Calculated properties

With DFT-r2SCAN, we obtain for a (100)-oriented surface of Ba9In4 (space group I4/m) (half a plane of Ba termination above In) a specific surface energy of 0.40 J m-2.

Calculations on a (210)-oriented surface of celestine (SrSO4) (space group Pnma) (O termination above O and SrSO2) with DFT-r2SCAN yield a specific surface energy of 0.42 J m-2.

Calculations on the (001) surface of PrNiGe2 (space group Cmcm) (ending in PrNiGe2 over PrNiGe2) with DFT-r2SCAN yield a specific surface energy of 1.12 J m-2.

With DFT-r2SCAN, we obtain for a (0001)-oriented surface of MgRhTeO6 (space group P-31c) (half a plane of Mg termination above 3 O) a specific surface energy of 0.62 J m-2.

With DFT-r2SCAN, we obtain for a (100)-oriented surface of MgTiN2 (space group I4_1/amd) (MgTiN2 termination above MgTiN2) a specific surface energy of 1.10 J m-2.

With DFT-r2SCAN, we obtain for a (210)-oriented surface of PtAsP (space group P2_13) (P termination above P and 2 Pt) a specific surface energy of 1.80 J m-2.

With DFT-r2SCAN, we obtain for the (21-30) surface of BaPtO3 (space group P63mc) (ending in O over O, Ba and O) a specific surface energy of 0.72 J m-2.

With DFT-r2SCAN, we obtain for a (001)-oriented surface of Ag4OF2 (space group C2/m) (half a plane of O termination above Ag) a specific surface energy of 0.59 J m-2.

Calculations on the (10-1) surface of Fe3Al3Si2 (space group P-1) (ending in FeSi over Al) with DFT-r2SCAN yield a specific surface energy of 1.53 J m-2.

With DFT-r2SCAN, we obtain for a (11-20)-oriented surface of Mg3BN3 (space group P6_3/mmc) (Mg3BN3 termination above Mg3BN3) a specific surface energy of 1.20 J m-2.

Calculations on a (010)-oriented surface of Ag2CdSiSe2S2 (space group Fmm2) (half a plane of Ag termination above Se) with DFT-r2SCAN yield a specific surface energy of 0.45 J m-2.

Calculations on a (100)-oriented surface of Al2(B3O7)(OH) (space group Pnma) (H (out of O3H) termination above O, 2 Al, 2 O, 3 O (out of O3H) and 2 O) with DFT-r2SCAN yield a specific surface energy of 0.53 J m-2.

With DFT-r2SCAN, we obtain for a (100)-oriented surface of SrMgPd (space group Pnma) (Sr termination above Mg) a specific surface energy of 0.79 J m-2.

Calculations on a (100)-oriented surface of Ba2Ge (space group Pnma) (Ba termination above Ba and 2 Ge) with DFT-r2SCAN (remark: The ionisation energy lies outside the usual range, so it may be wrong) yield a specific surface energy of 0.51 J m-2.

Calculations on a (105)-oriented surface of Ba2Ag2CoO2Se2 (space group I4/mmm) (half a plane of O termination above Ag) with DFT-r2SCAN yield a specific surface energy of 0.46 J m-2.

With r²SCAN+rVV10, we obtain for the (0001) surface of rhombohedral Bi2Te3 (space group R-3m) (ending in Te over Bi) a specific surface energy of 0.15 J m-2.